According to HSE06 (partly with r2SCAN force constants) + T-matrix and Boltzmann transport, a Fe dopant on an In site in c-indium sesquioxide (S6 In site, charge state +1, 4 unpaired electrons, phonon scattering by free carriers neglected) (remark: the same calculation in r2SCAN missed its lab check on dopants that give free carriers; the defect's scattering is probably a little low; leaves out scattering by the defect's spin or reorientation; the change in the bonds probably reaches beyond the atoms calculated) has a κ_ph (T = 300 K, n_def = 1 × 10¹⁷ cm⁻³) of 12.8 W/m·K, a κ_L at 300 K with 1 × 10¹⁸ defects/cm³ of 12.7 W/m·K, a lattice heat conductivity for 1 × 10¹⁹ defects per cubic centimeter at 300 K of 12.6 W/m·K, a κ_L at 300 K with 1 × 10²⁰ defects/cm³ of 11.7 W/m·K and a lattice thermal conductivity κ_L (300 K, 1e21 defects/cm³) of 8.24 W/m·K. At the HSE06 (partly with r2SCAN force constants) + T-matrix and Boltzmann transport level, a Pb dopant on a C site in 3C-silicon carbide (q = +3, S = 3/2, without phonon–carrier scattering, n_def = 1×10²⁰ cm⁻³) (remark: the same calculation in r2SCAN missed its lab check on dopants that give free carriers; leaves out scattering by the defect's spin or reorientation; from a small supercell, whose images affect the defect strongly) shows a phonon thermal conductivity at 300 K with the defect's mass mismatch but unchanged force constants of 165 W/m·K. According to r2SCAN + T-matrix and Boltzmann transport, a Cu interstitial defect in cubic diamond (carbon) (q = -2, S = 1/2, n_def = 1 × 10²⁰ cm⁻³, no scattering by free electrons or holes) (remark: this method missed its lab check on dopants that give free carriers; leaves out scattering by the defect's spin or reorientation) has a 300 K lattice thermal conductivity with phonon MFPs boundary-limited to 20 nm of 54.0 W/m·K, a 300 K lattice thermal conductivity with phonon MFPs boundary-limited to 100 nm of 120 W/m·K and a 300 K lattice thermal conductivity with phonon MFPs boundary-limited to 1000 nm of 190 W/m·K. According to r2SCAN + T-matrix and Boltzmann transport, a Cu dopant on a Zn site in zincite (zinc(II) oxide) (charge state +1, 2 unpaired electrons, free-carrier scattering neglected, defect concentration 1 × 10²⁰ cm⁻³, directionally averaged) (remark: this method missed its lab check on dopants that give free carriers; leaves out scattering by the defect's spin or reorientation; the change in the bonds probably reaches beyond the atoms calculated; sensitive to a small gap between the defect's levels) has a phonon thermal conductivity at 300 K with the defect's mass mismatch but unchanged force constants of 48.1 W/m·K.